Calculated properties

- thermal ALD of ruthenium films on Ru(0001) from RuH2(PF3)4, with N2O as the second reactant, doses: 10 Pa for 2 s then 100 Pa for 10 s, with 5 s purges: a mean-field microkinetic model on optB88-vdW//rev-vdW-DF2 (worse than guessing on published processes) (remark: this model missed its lab check; unlimited, CVD-like growth from an endless supply of gas; not yet steady) net per-cycle Ru growth at 100 °C 0.62 atoms/nm²